Q: What does MS-B86bl give for MgZrO3 (space group R3c) (remark: doubtful)?
A: The hole effective mass (harmonic mean over directions) is 2.983 mₑ.

Task: estimate the DFT-r2SCAN result for Ge$_{3}$MoSiW (space group Cm) (superlattice period 2 + 2).
Answer: compression modulus 193 GPa

Q: What does DFT-HSE06 give for GaInO$_{8}$V$_{2}$ (space group P-1) (superlattice period 2 + 2)?
A: The calculated bandgap is 3.7 eV.

Task: estimate the DFT-r2SCAN result for C$_{2}$MgN$_{4}$Zn (space group R-3m) (superlattice period 1 + 1).
Answer: hole effective mass (harmonic mean over directions) 1.278 mₑ

Task: estimate the PBEsol+D3 result for Mg$_{3}$Se$_{4}$Zn (space group P-43m).
Answer: formation energy per atom -1.1 eV atom⁻¹

Task: estimate the r2SCAN+D4 result for LiCuAl2S4 (space group I-4) (remark: doubtful: it includes the strain energy of another functional's geometry).
Answer: formation energy per atom -1.3 eV atom⁻¹

Task: estimate the MACE-MPA-0 (machine-learned potential) result for Ga$_{2}$O$_{5}$Zn$_{2}$ (space group R3m).
Answer: formation energy per atom -1.8 eV atom⁻¹

Task: estimate the DFT (LDA) result for As$_{2}$CCs$_{2}$ (space group C2/m).
Answer: effective mass of electrons 1.04 mₑ

Task: estimate the DFT-r2SCAN result for PtTi$_{3}$ (space group Pm-3m).
Answer: electronic DOS in a window of about ±0.4 eV centered on the Fermi energy 1.335 states/eV per atom

Q: What does DFT-HSE06 give for PSbSiZn (space group Cc)?
A: The average bond length from Si to its 4 closest atoms is 2.421 Å.

Task: estimate the DFT-r2SCAN result for Mn2Cu5Ni5 (space group Pmm2) (1 + 1 superlattice) (remark: not the ground state).
Answer: magnetic moment per atom 0.8 μB per atom

Task: estimate the MACE-MPA-0 (machine-learned potential) result for SSeY (space group Pmmm) (superlattice period 1 + 1).
Answer: formation energy per atom -1.6 eV atom⁻¹

Q: What does DFT-HSE06 give for Ir$_{2}$NiPt (space group I-4m2)?
A: The calculated bandgap is 0.0 eV.

Task: estimate the PET-MAD-S 1.6 (machine-learned potential) result for In$_{2}$SSe$_{2}$Te (space group Cm) (superlattice period 1 + 1).
Answer: Voigt–Reuss–Hill shear modulus 13.13 GPa, Young's modulus E in the Hill approximation 33.04 GPa, max. Γ phonon freq. (computed cell) 268.7 cm-1, VRH Poisson's ratio 0.258, longitudinal wave velocity of the polycrystalline aggregate 2.723 km/s and v$_{t}$ (polycrystal) 1.556 km/s

Q: What does B3PW91 give for Ag$_{4}$SSe$_{4}$Si$_{2}$Te (space group Cm) (superlattice period 1 + 1)?
A: The E$_{onset}$ (α = 10 μm⁻¹) is 2.951 eV, the reflectance at 589 nm is 23.12 %, the index of refraction at 589 nm is 2.852, the imaginary part of the refractive index at 589 nm is 0.000, the index of refraction at 193 nm is 2.191 and the imaginary part of the refractive index at 193 nm is 1.686.

Q: What does DFT-HSE06 give for F$_{8}$K$_{2}$LaLu (space group P4/mmm) (superlattice period 1 + 1)?
A: The median of the optical transition energies is 15.14 eV.

Task: estimate the RPA@r2SCAN result for SbTaZr$_{2}$ (space group P4/mmm).
Answer: formation energy per atom -0.4 eV atom⁻¹

Q: What does r2SCAN+rVV10 give for HfN$_{4}$Sc$_{2}$Zr (space group P4/mmm) (superlattice period 1 + 1) (remark: doubtful: it includes the strain energy of another functional's geometry)?
A: The formation energy per atom is -2.2 eV atom⁻¹.

Task: estimate the PET-OMat-S (machine-learned potential) result for chalcopyrite Sb$_{2}$SiZn.
Answer: formation energy per atom 0.0 eV atom⁻¹

Task: estimate the MS-PBEl result for CCdN$_{2}$ (space group R-3m) (remark: doubtful).
Answer: hole effective mass (harmonic mean over directions) 0.713 mₑ

Task: estimate the DFT-r2SCAN result for CdInSbSe (space group R3m).
Answer: formation energy per atom -0.5 eV atom⁻¹

Q: What does DFT-PBEsol give for TaNbFe2Ni4 (space group P4/mmm) (1 + 1 superlattice)?
A: The formation energy per atom is -0.2 eV atom⁻¹.

Task: estimate the SOGGA result for BiGd$_{2}$O$_{2}$ (space group I4/mmm).
Answer: electronic DOS in a window of about ±0.4 eV centered on the Fermi energy 0.142 states/eV per atom, spin polarisation of the electronic states near the Fermi level -12.23 % and maximum local spin moment 6.772 μ_B

Q: What does AM05 give for AgLa$_{2}$Pb (space group Fm-3m)?
A: The volume per atom is 29 Å3/atom.

Q: What does PET-OMat-S (machine-learned potential) give for Sc<sub>4</sub>Ru<sub>2</sub>LiCu (space group P4/nmm) (2/2 superlattice)?
A: The formation energy per atom is -0.4 eV atom⁻¹.

Q: What does DFT-HSE06 give for Hf3Si (space group Pm-3n)?
A: The electronic DOS in a window of about ±0.4 eV centered on the Fermi energy is 0.822 states/eV per atom.

Task: estimate the TM result for GeNiRuSiSr (space group Imm2) (superlattice period 1 + 1) (remark: doubtful: it includes the strain energy of another functional's geometry).
Answer: formation energy per atom -0.6 eV atom⁻¹

Task: estimate the DFT (LDA) result for Pd6AlIn (space group Fm-3m) (1 + 1 superlattice) (remark: doubtful: it includes the strain energy of another functional's geometry).
Answer: formation energy per atom -0.5 eV atom⁻¹

Task: estimate the rev-vdW-DF2 result for Al$_{3}$CuPt (space group P2/m) (superlattice period 1 + 1) (remark: doubtful: it includes the strain energy of another functional's geometry).
Answer: formation energy per atom -0.6 eV atom⁻¹

Task: estimate the r2SCAN+SOC result for NbTa (space group R-3m).
Answer: electronic DOS in a window of about ±0.4 eV centered on the Fermi energy 0.875 states/eV per atom

Q: What does SevenNet-0 (machine-learned potential) give for C$_{2}$N$_{2}$NbVZr$_{2}$ (space group Pmm2) (superlattice period 1 + 1)?
A: The formation energy per atom is -0.9 eV atom⁻¹.

Q: What does DFT-PBEsol give for Cu$_{2}$Ta$_{5}$V$_{5}$ (space group Pmma) (superlattice period 2 + 2)?
A: The electronic DOS in a window of about ±0.4 eV centered on the Fermi energy is 1.147 states/eV per atom.